DFT results

An N atom (in C11H24N3Zr, which has no bond to the surface; bonded to 2 C and Zr; one of 2 alike) of reacted ZrCp(NMe2)3 (turned into C11H24N3Zr (with H from the slab, with no bond to the surface)) on Ru(0001) with 1 ML of H in fcc sites (coverage 0.99 per nm²) was studied in RPBE ΔSCF on r²SCAN+rVV10 geometries (remark: its lab check passed, but had no case like this; other products may be lower; the hole is probably overscreened in this small cell; a charge-transfer final state, so the main line may lie higher), where its N 1s BE (vs. EF, one-point calibration to experiment) equals 399.22 eV. Within r²SCAN+rVV10, Al(NMe2)3 adsorbed on Si0.5Ge0.5(100)-(2×1), with one H on each dimer atom (coverage 0.82 per nm², reacted: 1 of its N on 1 Si, its Al on 1 Ge, inserted into a surface bond, and in the surface 1 Ge-Si bond opened) (remark: not checked against measurements; one random arrangement of the alloy; counts from the monomer, though the vapour can be largely dimers; other products may be lower) is found to have a reactive adsorption energy relative to the gas-phase molecule (negative = exothermic) of -0.98 eV. Within RPBE-D3(0) on r²SCAN+rVV10 geometries, one O2 molecule on free-standing nanoporous monolayer h-BN (one six-atom ring removed, 6 rim atoms each terminated by one H) (remark: r2SCAN+rVV10 missed its lab check on the few such cases measured; bonds of the sheet break open; the molecule pulls one of the sheet's atoms from its place; one such state, which may not be the lowest) is found to have an energy relative to the free gas (dissociated and chemisorbed) of -6.27 eV. Within RPBE, a cluster of 2 In atoms on the clean Ti termination of TiN(111) (lowest form found, unreacted with the surface) (remark: the same calculation in r2SCAN+rVV10 missed its lab check; the program warned about an electronic state; the slab's magnetism may be an artefact) is found to have an energy gain per atom on clustering of isolated adatoms (positive if clustering is favorable) of 0.09 eV and a binding energy of one atom to the rest of the adsorbed cluster, relative to an isolated adatom (positive if bound) of 0.17 eV. Within LAK on r²SCAN geometries, an H atom (neighbours Ga at 1.53 Å (which has 3 O); nearest O at 2.71 and 2.72 Å) at an O vacancy holding one H (charge 0; as H on metal; the missing O was bonded to 3 Ga; nearest metals Ga at 1.8 Å, Ga at 2.0 Å, Ga at 2.1 Å, Ga at 3.2 Å and Ga at 3.4 Å) in Ga2O3 with an amorphous structure (remark: a learned potential made the glass; this form is never the stable one in HSE06) is found to have a s-orbital spin population in the atom's PAW sphere of 0.017 electrons. Within r2SCAN, an O atom (bonded to 2 In, 1 Ga and 1 Zn; to 2 In and 1 Ga without the defect; 3.14 Å from the defect) at an O vacancy (charge +2; the missing O was bonded to 1 Ga and 2 Zn; nearest metals Ga at 2.0 Å, Ga at 3.0 Å, Zn at 3.0 Å, Zn at 3.0 Å and Ga at 3.1 Å) in InGaZnO4 (amorphous, quench rate = 270 K/ps) (remark: not checked against measurements; a learned potential made the glass; includes a lasting rearrangement of the glass; without the cell's charged background, about 0.2 eV higher per unit of positive charge; with the core hole its sign may differ) is found to have an initial-state contribution to the O 1s binding energy shift from the average over O atoms in the defect-free film of 0.47 eV and an initial-state contribution to the O 1s binding energy shift, referenced to the same atom with no defect present of 0.21 eV. N2H4 on a (2×2)-O overlayer at fcc hollows on Ir(111), θ_O = 1/4 ML (coverage 0.98 per nm², intact) was studied in rev-vdW-DF2 (remark: not checked against measurements), where its adsorption energy (negative if bound) equals -1.82 eV. Within B3LYP-D4/C-PCM with 12 explicit outer waters, [Sn(C2H6O7P2)(H2O)2] (solvent: water) (seesaw, singlet, ligand bound by 2 phosphoryl O, protonated at alcohol O and phosphoryl O ×2; ligand, in any protonation state: 1-hydroxyethane-1,1-diphosphonate) is found to have a dav(Sn–O_phosphoryl) of 2.182 angstrom, a mean Sn–O(water) bond distance of 2.503 angstrom, a count of donated hydrogen bonds to outer-sphere water of 5 and a number of H-bonds accepted by the solute from the outer waters of 8. An O atom (neighbours Zn at 1.95 Å (which has 4 O), Ga at 1.97 Å (4 O), Zn at 2.00 Å (4 O), Ga at 2.01 Å (4 O); 2.06 Å from the defect) at an O vacancy (charge +2; the missing O was bonded to 1 Ga and 2 Zn; nearest metals Ga at 1.8 Å, Zn at 2.1 Å, Zn at 2.2 Å, Ga at 3.2 Å and Zn at 3.5 Å) in Ga-Zn-O in the amorphous phase (Ga:Zn at. ratio 1:1) was studied in r2SCAN (remark: such values missed their lab check; a learned potential made the glass), where its ¹⁷O NMR quadrupolar coupling parameter C_Q equals 1.78 MHz and its quadrupolar asymmetry equals 0.44. Within r²SCAN-D4/SMD//B3LYP-D4 with no outer waters, the aqueous conversion of [Cd(HPO4)(H2O)5] (distorted octahedral, singlet, ligand bound by 1 phosphoryl O, protonated at phosphoryl O) to [Cd(HPO4)(H2O)6] (capped trigonal prismatic, singlet, ligand bound by 1 phosphoryl OH, protonated at coordinated phosphoryl O) (balanced by liquid water; ligand, in any protonation state: phosphate) (remark: not checked against measurements) is found to have a standard ΔG at 25 °C of 12.5 kJ/mol. Within PBE0-D3(BJ), the gas-phase reaction PH2(NHMe) → PH3 + HN=CH2 (remark: not checked against measurements) is found to have a ΔH_rxn at 298 K of 104.4 kJ/mol and a reaction entropy ΔSr (298 K, 1 bar) of 144 J/(mol K). A Cl atom (in CH3AlCl; bonded to Al) of reacted AlMe2Cl (split into CH3AlClF (with F from the slab, on F) and CH3 (on Si)) on F/Si(100)-(2×1) (1 ML, one F per dimer atom) (coverage 0.85 per nm²) was studied in PBEsol ΔSCF on r²SCAN+rVV10 geometries (remark: not checked against measurements; other products may be lower), where its core-level Cl 2p3/2 binding-energy shift (relative to Cl bonded to Al in gaseous AlMe2Cl) equals -0.47 eV.